r2SCAN+rVV10 run on MeOH adsorbed on bare tetragonal SrTiO3(001), TiO2-ended, molecular adsorption, coverage 0.83 nm⁻² (remark: the real surface's reconstruction is left out) finished: adsorption energy, negative when adsorption is favourable = -1.13 eV
optB88-vdW//rev-vdW-DF2 run on Mo(CH2CHCH2)Cp(CO)2 adsorbed on Mo(321) precovered with 10.8 H per nm², slab area 1.67 × 10⁻¹⁴ cm² per cell (remark: the same calculation in rev-vdW-DF2 missed its lab check on clean surfaces; an adsorbate's ring lies on the surface, and has nearly left its metal) finished: surface binding energy of the adsorbate, E_b (negative if bound) = -2.30 eV
r2SCAN+rVV10//rev-vdW-DF2 run on CH2CHCCH/Ti5Si3(0001) with mixed Si/Ti termination (remark: the same calculation in rev-vdW-DF2 missed its lab check; run without spin, with rev-vdW-DF2's change with spin added; the program warned about an electronic state) finished: surface binding energy of the adsorbate, E_b (negative if bound) = -4.95 eV, formation energy referenced to gas-phase CH4 and H2 = 2.68 eV
rev-vdW-DF2//r2SCAN+rVV10 run on WCl5 adsorbed on Ge(100)-(2×1), with one OH and one H on each dimer, and every OH on the same side of the row, coverage 0.78 per nm², intact (remark: not checked against measurements; a bond of the surface opens) finished: adsorption energy, negative when adsorption is favourable = -2.08 eV
rev-vdW-DF2 run on Ni(CH2CHCH2)2_ad on the NiSi(111) facet terminated by both Ni and Si and already bearing H adatoms at an areal density of 2.6 nm⁻², slab area 1.16 × 10⁻¹⁴ cm² per cell (remark: this method missed its lab check on clean surfaces; the layer rearranges into a higher form than its reference, and a lower one may exist) finished: surface binding energy of the adsorbate, E_b (negative if bound) = -2.32 eV, change in E_ads with respect to the pristine surface (positive = less strongly bound) = 0.89 eV
RPBE//rev-vdW-DF2 run on Ru(C6H6)(tmm) adsorbed on Ru(0001) precovered with 10.1 O per nm², 1.59 nm² cell, tmm: trimethylenemethane (remark: the same calculation in rev-vdW-DF2 missed its lab check on clean surfaces) finished: surface binding energy of the adsorbate, E_b (negative if bound) = 0.53 eV, change in E_ads with respect to the pristine surface (positive = less strongly bound) = 0.35 eV
HSE06-D3//r2SCAN+rVV10 run on Pt(MeCp)Me3 adsorbed on bare monoclinic HfO2(001), molecular adsorption, coverage 0.95 nm⁻² (remark: not checked against measurements; partly dissociated, with a bond stretched by over 18%; the surface is metastable, as it has a lower form; a bond of the surface opens) finished: adsorption energy, negative when adsorption is favourable = -2.80 eV
HSE06-D3//r2SCAN+rVV10 run on PH3 adsorbed on β-Si3N4(0001) with 6.0 Cl and 6.0 NH per nm², coverage 0.67 per nm², intact (remark: not checked against measurements) finished: adsorption energy, negative when adsorption is favourable = -0.21 eV
rev-vdW-DF2 run on Al(N(CH3)2)I2 adsorbed on Al/Cu-terminated η2-CuAl(001) (axes b < c < a) (remark: this method missed its lab check) finished: surface binding energy of the adsorbate, E_b (negative if bound) = -2.80 eV, ΔE_form, energy zero set by solid Al and CH4, NH3, HI and H2 gases = -3.13 eV
r2SCAN+rVV10 run on SiMe2(NMe2)2 adsorbed on chlorinated rutile TiO2(110), with 2.6 terminal Cl and 2.6 bridging Cl per nm², molecular adsorption, coverage 0.87 nm⁻² (remark: not checked against measurements; the gap nearly closes, so it's sensitive to the cell and method; depends on the slab's thickness) finished: adsorption energy, negative when adsorption is favourable = -0.99 eV
ωB97M-V//r2SCAN+rVV10 run on MgCp2 adsorbed on Si0.5Ge0.5(100), with OH on each dimer's Si and H on its Ge, on alternate sides of the row, molecular adsorption, coverage 0.82 nm⁻² (remark: not checked against measurements; one random arrangement of the alloy) finished: adsorption energy, negative when adsorption is favourable = -0.95 eV
ωB97M-V//r2SCAN+rVV10 run on H2 adsorbed on a free monolayer of WS2, coverage 0.72 per nm², intact (remark: not checked against measurements) finished: adsorption energy, negative when adsorption is favourable = -0.05 eV